First-principles data

GaAlNP in No. 160 by hybrid DFT (HSE06) => theoretical VBM–CBM gap 0.00 eV
CdHgTe2 in P3m1, -1% biaxial strain in the (0001) plane by DFT (LDA) => theoretical VBM–CBM gap 0.00 eV
rock salt KI by PBE+D3(BJ) => theoretical VBM–CBM gap 4.04 eV [experiment: band gap 6.3 eV (rocksalt, 80 K, direct, Γ15(3/2)-Γ1 interband threshold, optical absorption)]
open-framework Si (Si24) in No. 63, P = 2 GPa by HSE06@PBE => theoretical VBM–CBM gap 1.01 eV [experiment: Si (Si24, Cmcm) at ambient pressure: band gap 1.35 eV (quasi-direct)]
GeSiN<sub>2</sub> in No. 160, -2% (0001) biaxial strain by PBE+D3(BJ) => theoretical VBM–CBM gap 1.65 eV
CdSnO2 in P21/m by r2SCAN+rVV10 => theoretical VBM–CBM gap 0.62 eV
AlB2N3 in Cmcm, at 4 GPa by HSE06@PBE => theoretical VBM–CBM gap 4.09 eV
Sr<sub>2</sub>SnZrS<sub>2</sub>O<sub>4</sub> in No. 87 by HSE06@PBE => theoretical VBM–CBM gap 4.34 eV
SbInSe<sub>2</sub>Te in No. 160 by hybrid DFT (HSE06) (remark: doubtful: the step to a band edge, which was taken from another method's bands, may not hold here) => theoretical VBM–CBM gap 0.39 eV
BaSrCa<sub>2</sub>Sn<sub>2</sub> in No. 31, sheared by +5.4% between the [001] and [100] axes by DFT-PBE => theoretical VBM–CBM gap 0.27 eV
Mg<sub>3</sub>Pt<sub>3</sub>As<sub>4</sub> in No. 215 by MS2 => theoretical VBM–CBM gap 0.00 eV
KTaO3 in Pm-3m, -1% biaxial strain in the (001) plane by PBE0 => theoretical VBM–CBM gap 4.21 eV [experiment: unstrained KTaO3 (perovskite, Pm-3m): band gap 3.5 eV]
SnSi<sub>7</sub>C<sub>8</sub> in No. 8, P = 9 GPa by GFN1-xTB (tight binding) => theoretical VBM–CBM gap 2.21 eV
GaBN<sub>2</sub> in No. 187 by rev-vdW-DF2 => theoretical VBM–CBM gap 1.34 eV
BaSrTiSnO<sub>6</sub> in No. 216, -4.5% (001) biaxial strain by DFT-PBE => theoretical VBM–CBM gap 3.36 eV
MgCd<sub>2</sub>SnO<sub>4</sub> in No. 156 by DFT-PBE => theoretical VBM–CBM gap 0.00 eV
MnNbC<sub>2</sub> in No. 38 by PW91 => theoretical VBM–CBM gap 0.00 eV
Rb2Te in P63/mmc, at 3 GPa by hybrid DFT (HSE06) => theoretical VBM–CBM gap 2.91 eV [experiment: Rb2Te (phase not stated) at ambient pressure: band gap 3.3 eV]
LaTa<sub>3</sub>O<sub>9</sub> in No. 12, +1% uniaxial deformation along [010] by PBE0@PBE => theoretical VBM–CBM gap 4.82 eV [experiment: unstrained LaTa3O9 (perovskite): band gap 3.87 eV]
Ga<sub>3</sub>AlSb<sub>4</sub> in No. 160, +1% uniaxial deformation along [0001] by DFT-PBE => theoretical VBM–CBM gap 0.00 eV
Fe<sub>4</sub>Co<sub>3</sub>Pt in No. 123 by AM05 => theoretical VBM–CBM gap 0.00 eV
Sn<sub>2</sub>SSe in No. 31, -1% uniaxial deformation along [001] by hybrid DFT (HSE06) => theoretical VBM–CBM gap 1.11 eV
WO<sub>3</sub> in No. 63 by DFT-PBE (remark: doubtful) => theoretical VBM–CBM gap 1.35 eV [experiment: WO3 (P21/c): band gap 2.8 eV (n-type)]
In2GaAlAs4 in Pmm2, -2.4% biaxial strain in the (100) plane by GW (G0W0@PBE) => theoretical VBM–CBM gap 0.94 eV
PbO, freestanding sheet, -1% equibiaxial in-plane strain by DFT-PBE => theoretical VBM–CBM gap 2.59 eV
Ga5AlN4P2 in Cm, +2% biaxial strain in the (001) plane, other dimensions held by MS2 (remark: doubtful: the gap is so narrow that the bands may be crossed or inverted) => theoretical VBM–CBM gap 0.12 eV
TiTaNbN<sub>3</sub> in No. 44, +2.4% (010) biaxial strain by DFT-PBE => theoretical VBM–CBM gap 0.00 eV
MoWO<sub>5</sub> in No. 107, at the lattice parameters of SnWO<sub>5</sub> by DFT (LDA) => theoretical VBM–CBM gap 0.00 eV
PtS<sub>2</sub>, freestanding sheet, at the lattice parameters of PtSe<sub>2</sub> by HSEsol => theoretical VBM–CBM gap 2.10 eV
Pb<sub>4</sub>Te<sub>3</sub>S in No. 65 by DFT-PBE => theoretical VBM–CBM gap 0.00 eV
Ti3SeS2 in Cm, -1.6% uniaxial strain along [100] by DFT (LDA) => theoretical VBM–CBM gap 0.00 eV
hexagonal ZnSe by HSE06@PBE => theoretical VBM–CBM gap 2.34 eV [experiment: band gap 2.8 eV (wurtzite, 0 K, direct)]